{"compound": "SiCl2⁻ + AsH3⁺ ion-pair channel of gas-phase SiCl2(AsH3) under electron impact", "method": "ωB97M-V//ωB97X-D3(BJ)", "remark": "not checked against measurements", "thermochemical reaction threshold ΔE(0 K) [eV]": 8.78}
{"compound": "the gas-phase dissociative electron attachment e⁻ + GeMe3(NHtBu) → GeMe3 + NHtBu⁻", "method": "PBE0-D3(BJ)//ωB97X-D3(BJ)", "remark": "not checked against measurements", "thermochemical reaction threshold ΔE(0 K) [eV]": 2.76}